Within HSE06, Sc2NiP (Amm2) is found to have a volume of 16.7 Å³ per atom.